1. hydroxylated monoclinic ZrO2(-111), with 4.5 bridging OH per nm², carrying the product of Mo(CO)6 → Mo(CO)5* + CO, reaction Mo(CO)5* + H2 → Mo(CO)4(H2)* + CO, 1.33 nm² cell, gas at 10 Pa: transition-state theory on optB88-vdW//r²SCAN+rVV10 (remark: not checked against measurements; the ligand could probably leave far faster unaided) log10 of the net rate per site in s⁻¹, ignoring competing reactions (150 °C) -8.0, log10 of the net rate per site in s⁻¹, ignoring competing reactions (250 °C) -5.6, log10 of the net rate per site in s⁻¹, ignoring competing reactions (350 °C) -4.0, log10 of the net rate per site in s⁻¹, ignoring competing reactions (450 °C) -2.8